* amorphous HfO2, C on O's site, mean over sites: HSE (remark: this method missed its lab check; a learned potential made the glass) vertical charge transition level above the VBM, charge +1 to +2 1.34 eV, E_C − E_t, vertical transition +1 → +2 4.28 eV, vertical charge transition level above the VBM, charge +1 to 0 4.30 eV, E_C − E_t, vertical transition +1 → 0 1.31 eV, vertical charge transition level above the VBM, charge 0 to +1 1.47 eV, E_C − E_t, vertical transition 0 → +1 4.15 eV
* glassy O-Al (40 at.% Al, balance O), holes trapped by the film itself, averaged over sites: HSE (remark: this method failed its lab check; a learned potential made the glass) effective U for charge state +1 0.33 eV
* glassy Hf0.85Al0.15O1.93: r2SCAN+rVV10 (remark: a learned potential made the glass) Cahill-Watson-Pohl minimum thermal conductivity at room temperature 0.97 W/m-K, high-temperature limit of the Cahill-Pohl minimum thermal conductivity 1.1 W/m-K, v_L 5.01 km/s, shear-wave velocity V_S 2.63 km/s
* glassy SnInGaOx (Sn:In:Ga = 62:21:17): r2SCAN+rVV10 (remark: a learned potential made the glass; this method failed its lab check; its conductivities tend to be low) thermal conductivity (Allen-Feldman, 600 K) 0.958 W/m-K
* glassy SiBNH (atomic ratio Si:B:N:H = 17:37:31:15, ρ = 2.636 g/cm³): r2SCAN+rVV10 (remark: a learned potential made the glass; this method failed its lab check; its conductivities tend to be low) harmonic Allen-Feldman heat conductivity at room temperature 1.21 W/m-K, thermal diffusivity (300 K) 0.535 mm²/s
* glassy BCH (atomic ratio B:C:H = 35:56:9, ρ = 2.450 g/cm³): r2SCAN+rVV10 (remark: a learned potential made the glass) Born effective charge averaged over B atoms 1.27 e, Born effective charge averaged over C atoms -0.79 e, Born effective charge averaged over H atoms -0.03 e
* amorphous Hf31La29Al27Y13 oxide: r2SCAN with HSE06's shift (remark: a learned potential made the glass) calculated E_g (Tauc) 5.538 eV, index of refraction at 633 nm 1.950
* glassy Zn0.58Ga0.24Mg0.18O1.12: r2SCAN+rVV10 (remark: a learned potential made the glass) density 5.02 g cm⁻³
* melt-quenched amorphous Fe0.58B0.26Ta0.16: r²SCAN (remark: a learned potential made the glass; this method failed its lab check) vibrational contribution to the thermal conductivity at room temperature 0.57 W/m-K
* glassy Si0.52Al0.36B0.12O1.76: r2SCAN+rVV10 (remark: a learned potential made the glass) v_L 6.17 km/s, shear-wave velocity V_S 3.58 km/s
* amorphous Ta17.3Al9.3Ti5.4O68: r2SCAN+rVV10 (remark: a learned potential made the glass) Born effective charge averaged over Al atoms 3.28 e, Born effective charge averaged over O atoms -2.30 e, Born effective charge averaged over Ta atoms 5.79 e, Born effective charge averaged over Ti atoms 4.69 e
* glassy C3H (ρ = 1.807 g/cm³): r2SCAN+rVV10 (remark: a learned potential made the glass) harmonic heat capacity at 500 K 1.48 J g⁻¹ K⁻¹, harmonic heat capacity at 600 K 1.69 J g⁻¹ K⁻¹